Simulation summary

transition state of the gas-phase ligand metathesis of AlCl₃ with SiH(CH₃)₃ yielding AlHCl₂ and SiCl(CH₃)₃, singlet path | ωB97X-D3(BJ) | length of the Al-Cl bond being cleaved: 2.18 angstrom | MBO of the breaking Al–Cl bond: 0.82 | length of the Si-H bond being cleaved: 1.79 angstrom | MBO of the breaking Si–H bond: 0.39 | incipient Al–H bond distance: 1.62 angstrom | Mayer's bond order for the nascent aluminum-hydrogen bond: 0.54
intermediate complex in the ligand exchange RhCl₃ + AlI₃ → RhCl₂I + AlClI₂ in the gas phase, singlet, with both the old and the new bonds | ωB97X-D3(BJ) | r_Al–Cl (bond formed during the reaction): 2.17 angstrom | MBO(Al–Cl) for the bond formed during the reaction: 0.87
precursor complex in the gas-phase ligand metathesis of SnCl₄ with AlI₃ giving SnCl₃I and AlClI₂, singlet | ωB97X-D3(BJ) | r_Al–Cl (bond formed during the reaction): 2.27 angstrom | MBO(Al–Cl) for the bond formed during the reaction: 0.69
homogeneous gas reaction AlCl₃ + H → AlCl₂ + HCl (abstraction by H) | ωB97X-D3(BJ) | R_Al–Cl (reacting bond in reactant 1): 2.07 angstrom | Al-Cl Mayer BO (reacting bond, reactant 1): 1.27 | Hirshfeld stockholder charge of the first reactant's aluminum atom: 0.54 e
gaseous AlCl3(PMe3) | PBE0-D3(BJ) | coordination bond length Al-Cl, central atom to ligand: 2.121 angstrom | coordination bond length Al-P, central atom to ligand: 2.398 angstrom | IAO charge on the central Al: 0.81 e | Bader partial charge on the Al centre: 2.40 e
the product complex of the gas-phase ligand exchange Al(CH3)2Cl + Al(C2H5)3 → Al(C2H5)(CH3)2 + Al(C2H5)2Cl, singlet | ωB97X-D3(BJ) | length of the Al–Cl bond that is cleaved in the reaction: 2.29 angstrom | Al-Cl Mayer bond order (bond broken by the reaction): 0.61 | length of the Al–C bond that is cleaved in the reaction: 3.81 angstrom | Al-C Mayer bond order (bond broken by the reaction): 0.00 | r_Al–C (bond formed during the reaction): 1.95 angstrom | MBO(Al–C) for the bond formed during the reaction: 1.08
intermediate of the gas-phase ligand exchange MoO2Cl2 + Al(N(CH3)2)3 → MoO2(N(CH3)2)Cl + Al(N(CH3)2)2Cl, singlet, with both the old and the new bonds | ωB97X-D3(BJ) | r_Al–Cl (bond formed during the reaction): 2.23 angstrom | MBO(Al–Cl) for the bond formed during the reaction: 0.72
product-side complex on the gas-phase ligand-exchange pathway from CoCl₂ + Al(CH₃)₃ to Co(CH₃)Cl + Al(CH₃)₂Cl, quartet | ωB97X-D3(BJ) | r_Al–Cl (bond formed during the reaction): 2.30 angstrom | MBO(Al–Cl) for the bond formed during the reaction: 0.60
gaseous [AlCl2(NH2)]2 | PBE0-D3(BJ) | coordination bond length Al-Cl, central atom to ligand: 2.100 angstrom | coordination bond length Al-N, central atom to ligand: 1.929 angstrom | IAO charge on the central Al: 1.08 e | Bader partial charge on the Al centre: 2.45 e | intramolecular distance between the two central atoms: 2.764 angstrom
intermediate complex in the ligand exchange ZrCl₄ + AlH₃ → ZrHCl₃ + AlH₂Cl in the gas phase, singlet, with both the old and the new bonds | ωB97X-D3(BJ) | r_Al–Cl (bond formed during the reaction): 2.20 angstrom | MBO(Al–Cl) for the bond formed during the reaction: 0.85
transition state of the gas-phase ligand metathesis of AlCl₃ with SiH₂I₂ yielding AlCl₂I and SiH₂ClI, singlet path | ωB97X-D3(BJ) | length of the Al-Cl bond being cleaved: 2.25 angstrom | MBO of the breaking Al–Cl bond: 0.71 | length of the Si-I bond being cleaved: 2.78 angstrom | MBO of the breaking Si–I bond: 0.61 | incipient Al–I bond distance: 2.54 angstrom | Mayer's bond order for the nascent aluminum-iodine bond: 0.81
gaseous Al(hfac)Cl2, hfac: hexafluoroacetylacetonate | PBE0-D3(BJ) | Al–Cl(ligand) bond length at the Al centre: 2.084 angstrom | Al–O(ligand) bond length at the Al centre: 1.824 angstrom | intrinsic atomic orbital (IAO) charge on the central Al: 1.17 e | Bader atomic charge at the Al centre: 2.49 e